## ZrB2 (zirconium boride) (P6/mmm), one H atom captured by the B monovacancy, H neighboring 1 B, incl. B vacancy formation, μ_H from H2(g), μ_B from pure B
r²SCAN results
remark: not checked against measurements
solution energy without ZPE correction: 2.77 eV
solution energy E_sol including zero-point energy: 2.83 eV

## polar orthorhombic HfO2 (space group Pca2_1) with 3.12% of the cations replaced by V and 1.56% of the anions replaced by N, zero pressure, one Hf31VO63N SQS
HSE06 results
remark: not checked against measurements
bulk modulus K (VRH): 204 GPa
shear modulus G (VRH): 112 GPa